Ca3Ga2O6 [I4/mmm], at 6 GPa
functional: HSE06
computed electronic band gap: 3.54 eV

In7Zn2 [P-31m], on the lattice of In7Pb2
functional: r2SCAN
lowest optical phonon frequency at Γ (imaginary shown as negative): -36.81 1/cm

YTiRu₂ [P4/mmm, #123]
functional: r2SCAN
E_f: -0.52 eV per atom

ordered Sc₀.₅Al₀.₅N [Cmmm, #65]
functional: r2SCAN
highest zone-center phonon frequency of the computed cell: 792.2 1/cm

ordered Sn₀.₅Ge₀.₅ [Pmna, #53]
functional: BLYP
DOS within ~0.2 eV of EF: 0.097 states/eV per atom

KCoSe2 [R3m]
functional: mBEEF
effective mass of electrons: 0.49 m_0

Li₂CaMgBr₄Cl₂ [P1, #1]
functional: PET-MAD-S 1.6+D3(BJ) (machine-learned potential)
volume per atom: 24.1 Å3/atom

InGa2PSb2 [Cm]
functional: PBEsol
volume per atom: 27.2 Å3/atom